First-principles data

Compound & Space group & Case & Functional & Remark & Result \\
\hline
ScBi$_{2}$SbS$_{6}$ & R3m & - & PBE+D3(BJ) & - & volume 23.8 A^3/atom \\
Al6Te7 & P21/m & on the lattice of Al6Se7 & DFT (LDA) & - & computed bandgap 0.00 eV \\
cubic CaZrO3 & Pm-3m & - & HSE06@PBE & - & computed minimum direct energy gap 5.655 eV \\
TaMoS$_{4}$ & Cm & - & PBE+D3(BJ) & - & volume 17.8 A^3/atom \\
Gd$_{2}$SSe$_{2}$ & P-6m2 & - & DFT-PBE & doubtful: the gap is so narrow that the bands may be inverted & hole effective mass m$_{h}$* harmonically averaged over directions 0.264 mₑ \\
Mo$_{6}$NiRh & Pm-3 & - & DFT-PBE & - & unit-cell parameter a 4.936 angstrom; density 10.18 g/cc; mean nearest-neighbor separation 2.520 angstrom; minimum first-shell distance around Ni 2.753 angstrom; distance from Ni to its farthest first-shell neighbor 2.753 angstrom \\
WS$_{2}$ (tungsten disulfide) & P6$_{3}$/mmc & - & r2SCAN+D3(BJ)-ATM & - & lowest q = 0 optical phonon frequency ν$_{opt}$ (minus sign if imaginary) 23.60 cm^-1 \\
AuAg$_{2}$In$_{2}$ & Aea2 & under an applied pressure of 2 GPa & DFT-PBEsol & doubtful & average DOS within approximately ±0.2 eV of the Fermi level 0.375 states/eV per atom \\